| crystal | symmetry | system | method | total magnetic moment per atom [μB per atom] |
|---|---|---|---|---|
| trigonal Ga$_3$Mn$_2$ | P$\bar{3}$m1 | ferromagnetically ordered | GGA-PBEsol | 0.6 |